DFT results

When ZnTe (F-43m) is measured, the band gap is 2.26 eV (bulk).
Q: What does DFT (PBEsol) give for zinc telluride (space group F$\bar{4}$3m)?
A: The calculated energy band gap is 1.28 eV.

When bulk InN (P63mc) is measured, the band gap is 0.7 eV (300 K, direct).
Q: What does r2SCAN meta-GGA give for the (11-20) surface of wurtzite InN (space group P63mc) (7.2 Å film)?
A: The calculated energy band gap is 0.71 eV.